Computed values

Zn on Ta's site in amorphous Ta75Si25, mean over sites; RPBE on r2SCAN geometries (remark: not checked against measurements; a learned potential made the glass; some hops end in hardly any well; sites were chosen for an easy hop of the host's atom); barrier to hop into a neighbouring Ta vacancy 0.23 eV; activation energy of the vacancy hop relative to Ta's own (barrier difference less binding) -0.41 eV
Ta-site In in amorphous Ru37Ta37N26, average over sites; RPBE on r2SCAN geometries (remark: not checked against measurements; a learned potential made the glass; only 2 sites gave a value; sites were chosen for an easy hop of the host's atom); barrier to hop into a neighbouring Ta vacancy 0.44 eV
Ta-site Bi in amorphous Ta4N5, average over sites; RPBE on r2SCAN geometries (remark: not checked against measurements; a learned potential made the glass; only 2 sites gave a value; sites were chosen for an easy hop of the host's atom); barrier to hop into a neighbouring Ta vacancy 1.19 eV
Ta-site Pt in amorphous TaB2, average over sites; PBEsol on r2SCAN geometries (remark: not checked against measurements; a learned potential made the glass; sites were chosen for an easy hop of the host's atom); barrier to hop into a neighbouring Ta vacancy 0.65 eV
Ta-site B in amorphous Ta50Si20N30, average over sites; PBEsol on r2SCAN geometries (remark: not checked against measurements; a learned potential made the glass; sites were chosen for an easy hop of the host's atom); barrier to hop into a neighbouring Ta vacancy 1.51 eV
Ta-site Bi in amorphous Ru37Ta37N26, average over sites; RPBE on r2SCAN geometries (remark: not checked against measurements; a learned potential made the glass; only 2 sites gave a value; sites were chosen for an easy hop of the host's atom); barrier to hop into a neighbouring Ta vacancy 0.65 eV